r2SCAN+rVV10 predicts that a surface Ir atom (bonded to 9 Ir, and to Br of the adsorbate; 0.1 Å above the adsorbate-free surface's top heavy atom; one of 3 alike) beside intact adsorbed SiBr4 on bare Ir(111) (coverage 0.98 per nm²) (remark: at best metastable, as a reacted form is lower) has an Ir-Ir bond length (min) of 2.70 Å, a d_max(Ir–Ir) of 2.74 Å and a substrate–adsorbate bond distance d(Ir–Br) of 2.51 Å.